Computed values

reduced-density amorphous InGaZnO4 (ρ = 4.75 g cm⁻³), In atom (neighbours O at 2.06, 2.11, 2.17, 2.19 and 2.25 Å; nearest metal Zn at 2.99 Å; 4.74 Å from the defect) at an O vacancy (charge +1; the missing O was bonded to 2 In and 1 Ga; nearest metals Ga at 1.8 Å, In at 2.3 Å, In at 2.6 Å, Zn at 2.7 Å and Ga at 3.1 Å) by HSE06 on r2SCAN geometries (remark: a learned potential made the glass; this form is never the stable one in HSE06) => site-projected s spin magnetisation (PAW sphere) 0.003 electrons, p component of the local spin magnetization in the PAW sphere 0.002 electrons, d-orbital spin population in the atom's PAW sphere 0.000 electrons